First-principles data

AgLa<sub>2</sub>LiO<sub>2</sub>S<sub>2</sub> (P-4m2) by DFT-r2SCAN -> O 2p orbital occupancy per atom 4.7, centre of gravity of the occupied O 2p states with respect to the top of the valence band -2.72 eV, S 3p orbital occupancy per atom 5.0, centre of gravity of the occupied S 3p states with respect to the top of the valence band -2.27 eV
PdBiSbO<sub>6</sub> (P-31c) by DFT-r2SCAN -> Bi 6s orbital occupancy per atom 1.8, centre of gravity of the occupied Bi 6s states with respect to the top of the valence band -8.30 eV, Bi 6p orbital occupancy per atom 1.2, centre of gravity of the occupied Bi 6p states with respect to the top of the valence band -4.21 eV, Pd 4d orbital occupancy per atom 7.9, centre of gravity of the occupied Pd 4d states with respect to the top of the valence band -3.84 eV